Calculated properties

| Crystal | Space group | Case | Method | Remark | Result |
|---|---|---|---|---|---|
| (010)-oriented MnP-type ZrTe surface | - | 7.6-Å-thick slab | WC | doubtful: it includes the strain energy of another functional's geometry | surface energy γ 1.05 J/m² |
| ZrVN2 | P-3m1 | Ta_Zr defect, -4.5% biaxial strain in the (0001) plane (indexed on the ordered cell), 1 in 9 | r2SCAN | - | substitution energy E_sub 0.20 eV |
| TaMo2ReS8 | Pmm2 | Cl_S defect (next to 1 Mo and 2 Ta), 1 of 16 replaced | r²SCAN+D3(BJ) | - | unit-cell edge length a 3.233 Å; b 12.06 Å; unit cell dimension c 5.552 Å; average bond length at the dopant site (3 nearest neighbors) 2.497 Å; atomic volume change ΔΩ/Ω0 0.537 % |
| (10-10)-oriented NaBaP surface | P-62m | 13.6-Å-thick slab | B3LYP | - | VBM depth below vacuum 2.76 eV |
| cubic PdSe2 | - | Co_Pd defect, with 25% cobalt | PBE | - | unit-cell edge length a 6.154 Å; average bond length at the dopant site (6 nearest neighbors) 2.431 Å; atomic volume change ΔΩ/Ω0 -5.455 % |
| Zn2HfSnO6 | Cm | - | PBE | - | formation energy from the elements -2.08 eV/atom |
| Ti4AlSi3 | Pm | Ga_Si defect (site 2 of 3), with 16.7% gallium | MS2 | - | electronic DOS in a window of about ±0.4 eV centered on the Fermi energy 0.549 states/eV per atom |
| ScInN2 | P3m1 | (11-20) surface, 5.3 Å film | PET-OMat-S+D3(BJ) (machine-learned potential) | - | surface energy γ 1.79 J/m² |
| Pb2Bi2Te5 | Cm | - | HSE06@PBE | - | calculated direct gap Eg,dir 0.443 eV |
| ordered In0.25Al0.75As | R3m | - | PBE | - | unit-cell edge length a 4.131 Å; unit cell dimension c 40.54 Å |
| NbP | P-6m2 | neutral P interstitial, 36-atom cell, Nb-rich | PBEsol | - | defect formation energy 4.71 eV |
| BiTeI | P3m1 | isolated sheet, thickness of 3 layers | r²SCAN+D3(BJ) | - | average nearest-neighbor distance ⟨dNN⟩ 3.117 Å; thickness t measured between outermost atomic centres 17.89 Å; mean spacing of neighbouring layers 7.056 Å |
| Li2LuIn | Fm-3m | - | PBEsol | - | electronic DOS in a window of about ±0.4 eV centered on the Fermi energy 0.248 states/eV per atom |
| MoSe2 | - | V_Mo^{0} defect in a sheet, -1% in-plane biaxial strain, 36-atom supercell | vdW-DF2 | doubtful: the moment doesn't fit the electron count, so bands are partly filled on this k-mesh | cell spin magnetic moment 1.61 μB; maximum atom-resolved spin moment 0.123 μB |
| (11-20)-oriented BaAl2P2 surface | P6_3/mmc | 6.0-Å-thick slab | BLYP | - | VBM depth below vacuum 2.55 eV |
| skutterudite CoSb3 | - | V_Co^{0} defect, in the antimony-rich limit, using a cell of 32 atoms | PBEsol | doubtful: it includes the strain energy of another functional's geometry | defect formation energy 1.56 eV |
| FeCo4 | C2/m | - | EAM (force field) | - | bulk elastic modulus 166 GPa |
| (100)-oriented ordered ZnS0.8Te0.2 surface | I-4m2 | 3.9-Å-thick slab | PBEsol | doubtful: the cells may differ in a second way, such as a distortion that only some of them made, so their differences needn't come from the stated change | slab thickness between the outermost nuclei 6.095 Å |
| Zn3S2Se | Imm2 | (100) surface, 3.9 Å film | PBE+D4 | - | VBM depth below vacuum 5.98 eV |
| LaRhSi3 | I4mm | Rh_Si^{0} defect (5-fold site), 25-atom supercell | r2SCAN | - | electronic DOS in a window of about ±0.4 eV centered on the Fermi energy 0.322 states/eV per atom |
| W2MoS4Se2 | Cm | - | PET-OMat-S+D3(BJ) (machine-learned potential) | - | bulk elastic modulus 56 GPa |
| ordered Ge0.5Si2.5N4 | R-3m | Ge_Si^{0} defect (4-fold site), 28-atom supercell | HSE06@PBE | - | calculated widest DOS gap near the Fermi level EF 3.825 eV; calculated energy gap between occupied and unoccupied states 3.825 eV |
| (100)-oriented MnP-type NiSi surface | Pnma | 7.7-Å-thick slab | PBE | - | electronic DOS in a window of about ±0.2 eV centered on the Fermi energy 0.570 states/eV per atom |
| stishovite (SiO2) | - | F_i^{0} defect, 24-atom supercell at +1.2% equibiaxial strain parallel to (001), Si-rich growth conditions | SevenNet-0+D3(BJ) (machine-learned potential) | - | defect formation energy 3.28 eV |